Within HISS, C on O's site next to a vacancy of O in beta-Ga2O3 (C2/m) (on the O site with 3 Ga neighbours at a mean 1.91 Å and the O site with 4 Ga neighbours at a mean 2.01 Å, net spin 1 μB at charge -1 and 0 μB at charge -2, in a metastable form at charge -2) (remark: one charge is never the lowest (negative U); the host also self-traps holes; such barriers missed their lab check, and real ones can be far lower) is found to have a Marcus capture barrier (hole capture at charge -2) of 2.48 eV.